Computed values

W2Ru3 (R-3m, no. 166); DFT (PBE); electronic DOS in a window of about ±0.2 eV centered on the Fermi energy: 1.191 states/eV per atom
ZrTi3Si4 (Pm, no. 6), +0.5% biaxial strain parallel to (001); DFT (PBE); electronic DOS in a window of about ±0.2 eV centered on the Fermi energy: 0.315 states/eV per atom
CoNi3Ge2Si2 (Pm, no. 6); DFT (PBE); electronic DOS in a window of about ±0.2 eV centered on the Fermi energy: 0.305 states/eV per atom
Ta6C2N (P312, no. 149), +1.5% (0001) biaxial strain, out-of-plane dimension fixed; DFT (PBE); electronic DOS in a window of about ±0.2 eV centered on the Fermi energy: 0.336 states/eV per atom; strain-induced change in total energy: 11.82 meV per atom; mean in-plane normal stress in the tension-positive convention: 8.790 GPa
RuPtNi2Ge4 (Pm, no. 6), +0.75% biaxial strain parallel to (010); DFT (PBEsol); electronic DOS in a window of about ±0.2 eV centered on the Fermi energy: 0.319 states/eV per atom
PbSnO2Se (I4mm, no. 107), under 3 GPa pressure; r2SCAN meta-GGA; electronic DOS in a window of about ±0.2 eV centered on the Fermi energy: 0.325 states/eV per atom
TaOS (Pmn21); r2SCAN meta-GGA; electronic DOS in a window of about ±0.2 eV centered on the Fermi energy: 0.477 states/eV per atom
La2FeTiS6 (Fm-3m, no. 225), under 6 GPa pressure; DFT (PBEsol) (remark: doubtful); electronic DOS in a window of about ±0.2 eV centered on the Fermi energy: 0.213 states/eV per atom